compound; space group; theory; electronic DOS in a window of about ±0.2 eV centered on the Fermi energy [states/eV per atom]; average band velocity magnitude at E_F [10⁵ m/s]; G_Hill [GPa]; Hill Young's modulus E_H [GPa]; Hill-averaged Poisson ratio; speed of sound (longitudinal, polycrystalline) [km/s]
CoV2; Fmmm; PBEsol; 1.355; 2.760; 69.39; 188.8; 0.361; 6.504